Simulation summary

Task: estimate the DFT (r2SCAN) result for Fe4Pd5Pt (space group No. 123).
Answer: reflectivity at 450 nm 60 %, reflectivity at 550 nm 63 %, reflectivity at 633 nm 66 % and reflectivity at 650 nm 66 %